{"compound": "undercoordinated Si atom with three Si neighbours near the interface of a HfO2/SiO2 stack on Si(001)", "system": "0.6 Å into the Si from interface 4, the lower (001) face of Si against SiO2, total charge 0, reaction: Si• + NH3 → Si-NH2 + H", "method": "LC-ωPBE", "remark": "one path at one site in one model; the bonds that change differ from those named; the released atom ends up bonded, not free; not checked against measurements", "forward energy barrier [eV]": 1.43}
{"compound": "reaction Al(CH3)2(Cp)* → Al(CH3)2* + (Cp)* on Al/Ir-terminated IrAl(110)", "method": "RPBE//rev-vdW-DF2", "forward activation barrier from the adsorbed reactant [eV]": 0.46, "apparent activation barrier, referenced to the gas-phase reactant [eV]": -0.73}
{"compound": "SiMe3Cl adsorbed on fluorinated wurtzite ZnO(10-10), with 11.9 F per nm²", "system": "coverage 0.75 per nm², reacted: split into SiC3H9 (on F) and Cl (on Zn), 1 Si-Cl bond opened", "method": "ωB97M-V//r2SCAN+rVV10", "remark": "not checked against measurements; the surface is metastable, as it has a lower form; other products may be lower", "adsorption energy of the reacted state relative to the gas-phase molecule (negative if exothermic) [eV]": -1.51}
{"compound": "amorphous mixed oxide of indium, gallium and zinc in the atomic proportions 2:3:1", "system": "Ga atom (neighbours O at 1.82, 1.84, 1.85 and 1.90 Å; nearest metal Ga at 3.11 Å), defect-free, melt-quenched sample 1", "method": "HSE06 ΔSCF on r2SCAN geometries", "remark": "not checked against measurements; a learned potential made the glass", "Ga 2p XPS binding energy shift vs. the mean over Ga atoms in the defect-free film [eV]": -0.15}